Simulation summary

With PBE, we obtain for a sheet of YInTe₂Cl₂ a hole mass (harmonic mean over directions) of 0.727 m_e.